Computed values

Calculations on monoclinic C2 I6 La6 Si1 in No. 12 with TASK yield a theoretical smallest direct gap of 1.079 eV. With evGW0@r²SCAN, we obtain for trigonal Br6 Ca1 La1 Na1 in No. 143 (using the NaSrLaBr<sub>6</sub> cell parameters) a theoretical smallest direct gap of 6.690 eV. With DD-RSH-CAM, we obtain for rhombohedral Al1 As1 Ga4 N6 in No. 146 a theoretical smallest direct gap of 2.671 eV. With HSE06+D3(BJ), we obtain for rhombohedral Bi1 Cu1 Se1 Te1 in No. 166 a theoretical smallest direct gap of 0.938 eV. With vdW-DF, we obtain for rhombohedral Pb2 S1 Te1 in No. 160 (-1% isotropic strain within the (0001) plane) a theoretical smallest direct gap of 0.781 eV. Calculations on BaCaAl4Se4Te4 in C222 (+0.75% uniaxial strain along [010]) with HSEsol yield a theoretical smallest direct gap of 3.254 eV. With LAK, we obtain for tetragonal Al3 B2 Sb5 in No. 119 ((001) plane strained biaxially by -4.5%, remaining dimensions unchanged) a theoretical smallest direct gap of 0.535 eV. Calculations on orthorhombic As1 In1 O4 in No. 20 with SCAN0 yield a theoretical smallest direct gap of 5.754 eV. With r²SCAN+D3(BJ), we obtain for rhombohedral Lu2 Se3 in No. 166 a theoretical smallest direct gap of 2.572 eV. Calculations on hexagonal Al1 S1 in No. 194 with AK13 yield a theoretical smallest direct gap of 3.473 eV. With rSCAN, we obtain for tetragonal As1 Ca2 H1 in No. 129 a theoretical smallest direct gap of 1.833 eV. With HSE06, we obtain for Mg2SiSe4 in Fd-3m a theoretical smallest direct gap of 0.943 eV. With DD-r²SCANH, we obtain for tetragonal Cu1 La1 O1 S1 in No. 129 (using the LaCuOSe cell parameters) a theoretical smallest direct gap of 3.053 eV. Experimentally, unstrained Cu1 La1 O1 S1 (P4/nmm) has a band gap of 3.1 eV (298 K). Calculations on rhombohedral Mg1 O3 Zr1 in No. 167 with HSE06 yield a theoretical smallest direct gap of 5.795 eV. With HSE06+D3, we obtain for C10H10O4S2 in P-1 a theoretical smallest direct gap of 4.089 eV and a hole effective mass m<sub>h</sub>* harmonically averaged over directions of 1.673 m_e. Calculations on monoclinic As2 Ga1 In1 O1 Rb2 in No. 8 (under an applied pressure of 3 GPa) with DD-RSH-CAM yield a theoretical smallest direct gap of 2.148 eV.